Simulation summary

In₂STe₂ (#44), (100) surface plane, thickness t = 4.4 Å / HSE / mean NN distance: 2.519 angstrom / film thickness measured between the outermost atomic centers: 2.597 angstrom / smallest interatomic separation: 2.389 angstrom